Calculated properties

## LiInAlBr5 in C2/c
r²SCAN+rVV10 results
average Li Bader charge: 0.91 e
average In Bader charge: 0.76 e
average Al Bader charge: 2.36 e
average Br Bader charge: -0.81 e

## Ag2MgNiF6 in Fm-3m, no. 225
r²SCAN+U results
average Ag Bader charge: 0.82 e
average Mg Bader charge: 1.79 e
average Ni Bader charge: 1.50 e
average F Bader charge: -0.82 e

## K4TlCl5 in Immm, no. 71
r²SCAN+rVV10 results
average K Bader charge: 0.85 e
average Tl Bader charge: 0.71 e
average Cl Bader charge: -0.82 e

## Fe3Ni2Pd2 in Cmmm, no. 65
DFT-r2SCAN results
average Fe Bader charge: 0.56 e
average Ni Bader charge: -0.25 e
average Pd Bader charge: -0.58 e

## CuZnF5 in P2_1/c, no. 14
DFT-r2SCAN results
average Cu Bader charge: 1.78 e
average Zn Bader charge: 1.57 e
average F Bader charge: -0.67 e

## KH4F5 in I4_1/a, no. 88
DFT-r2SCAN results
average K Bader charge: 0.92 e
average H Bader charge: 0.75 e
average F Bader charge: -0.78 e

## AgGaP2S6 in Pbca, no. 61
r²SCAN+rVV10 results
average Ag Bader charge: 0.47 e
average Ga Bader charge: 1.30 e
average P Bader charge: 1.31 e
average S Bader charge: -0.73 e

## Y7Ru6Sn23 in P-3m1, no. 164
DFT-r2SCAN results
average Y Bader charge: 1.61 e
average Ru Bader charge: -1.06 e
average Sn Bader charge: -0.21 e

## Ca2Cu3O5 in Cmmm, no. 65
DFT-r2SCAN results
average Ca Bader charge: 1.58 e
average Cu Bader charge: 1.04 e
average O Bader charge: -1.26 e

## VIrP in Pnma, no. 62
DFT-r2SCAN results
average V Bader charge: 1.22 e
average Ir Bader charge: -0.75 e
average P Bader charge: -0.47 e

## TmNiSb in F-43m
DFT-r2SCAN results
average Tm Bader charge: 1.56 e
average Ni Bader charge: -0.76 e
average Sb Bader charge: -0.80 e

## BaPd2InGa in P4/nmm, no. 129
DFT-r2SCAN results
average Ba Bader charge: 1.27 e
average Pd Bader charge: -0.84 e
average In Bader charge: 0.22 e
average Ga Bader charge: 0.20 e

## NiRh6Pt in C2/m, no. 12
DFT-r2SCAN results
average Ni Bader charge: 0.26 e
average Rh Bader charge: 0.01 e
average Pt Bader charge: -0.31 e

## Ca2Al(SO4)2ClF2·4H2O in I4/m
DFT-r2SCAN results
average F Bader charge: -0.87 e

## FePt9Zn2 in P4/mmm
DFT-r2SCAN results
average Fe Bader charge: 1.06 e
average Pt Bader charge: -0.30 e
average Zn Bader charge: 0.80 e

## YPtSn in Pnma, no. 62
DFT-r2SCAN results
average Y Bader charge: 1.76 e
average Pt Bader charge: -1.80 e
average Sn Bader charge: 0.04 e

## Cs2LaPuSe4 in P2/m
r²SCAN+rVV10 results
average Cs Bader charge: 0.77 e
average La Bader charge: 1.85 e
average Pu Bader charge: 1.76 e
average Se Bader charge: -1.29 e

## C16H20N2 in P2_1/c, no. 14
r²SCAN+rVV10 results
average C Bader charge: 0.12 e
average H Bader charge: 0.03 e
average N Bader charge: -1.27 e

## MnVS4 in C2/m, no. 12
r²SCAN+rVV10 results
average Mn Bader charge: 1.31 e
average V Bader charge: 1.60 e
average S Bader charge: -0.73 e

## Sc2In in P-62m, no. 189
DFT-r2SCAN results
average Sc Bader charge: 1.18 e
average In Bader charge: -2.35 e

## MoPd4Au in Pmmm, no. 47
DFT-r2SCAN results
average Mo Bader charge: 0.92 e
average Pd Bader charge: -0.19 e
average Au Bader charge: -0.16 e

## KMgInP2 in C2/m, no. 12
r²SCAN+rVV10 results
average K Bader charge: 0.81 e
average Mg Bader charge: 1.62 e
average In Bader charge: 0.82 e
average P Bader charge: -1.62 e

## Sc2ZnB2 in Cmmm, no. 65
DFT-r2SCAN results
average Sc Bader charge: 1.55 e
average Zn Bader charge: -0.96 e
average B Bader charge: -1.07 e

## C13H14ClN in P21
r²SCAN+rVV10 results
average C Bader charge: -0.01 e
average H Bader charge: 0.15 e
average N Bader charge: -1.16 e
average Cl Bader charge: -0.76 e

## Ca3YSe4 in Cmmm, no. 65
r²SCAN+rVV10 results
average Ca Bader charge: 1.45 e
average Y Bader charge: 1.82 e
average Se Bader charge: -1.54 e

## Tl2MoOF5 in I4mm, no. 107
r²SCAN+U+rVV10 results
average Tl Bader charge: 0.90 e
average Mo Bader charge: 2.77 e
average O Bader charge: -0.92 e
average F Bader charge: -0.73 e

## Y2IrPdGa4 in Amm2
DFT-r2SCAN results
average Y Bader charge: 1.71 e
average Ir Bader charge: -1.68 e
average Pd Bader charge: -1.21 e
average Ga Bader charge: -0.13 e

## CrTa2O6 in C2/m, no. 12
r²SCAN+U results
average Cr Bader charge: 1.59 e
average Ta Bader charge: 2.95 e
average O Bader charge: -1.25 e

## LaBiSb2 in P4/mmm, no. 123
r²SCAN+rVV10 results
average La Bader charge: 1.49 e
average Bi Bader charge: -0.16 e
average Sb Bader charge: -0.67 e

## Pd2CuZn3Al3 in P-62m, no. 189
DFT-r2SCAN results
average Pd Bader charge: -1.76 e
average Cu Bader charge: -0.85 e
average Zn Bader charge: 0.02 e
average Al Bader charge: 1.44 e

## ScTi2Ni4Ge4 in Immm
DFT-r2SCAN results
average Sc Bader charge: 1.56 e
average Ti Bader charge: 1.43 e
average Ni Bader charge: -0.40 e
average Ge Bader charge: -0.70 e

## Ni6Rh5Cu in Cmmm, no. 65
DFT-r2SCAN results
average Ni Bader charge: 0.16 e
average Rh Bader charge: -0.22 e
average Cu Bader charge: 0.10 e